Simulation summary

Al5Zn in No. 51 | HSE06 (remark: doubtful: it includes the strain energy of another functional's geometry) | formation energy: 0.06 eV atom⁻¹
Ti5MoCu4 in No. 123 | MACE-MPA-0 (machine-learned potential) | formation energy: -0.09 eV atom⁻¹
Au6CdAs in No. 25 | PET-OMat-S (machine-learned potential) | formation energy: 0.00 eV atom⁻¹
Sr5Pd in No. 123 | PBEsol | formation energy: -0.15 eV atom⁻¹